Calculated properties

formula & space group & case & method & remark & result \\
\hline
Nb2Se & P4/nmm & sheet, 1 layer & LDA & doubtful: it includes the strain energy of another functional's geometry & formation energy -0.5 eV per atom \\
rock-salt MgSe & Fm$\bar{3}$m, cubic & Cr$_{Mg}$, 1 in 16 & r2SCAN & - & net spin magnetic moment per cell 4.001 μ_B; largest on-site spin moment 3.806 μ_B \\
PtCoO$_{2}$ delafossite & - & Mo$_{Co}$, 1 in 7 & r2SCAN+rVV10 & doubtful: it includes the strain energy of another functional's geometry & substitution energy E$_{sub}$ 0.5 eV \\
Pt5Al & C2/m & - & r2SCAN & - & electronic density of states near the Fermi level (within about 0.4 eV) 0.742 states/eV per atom \\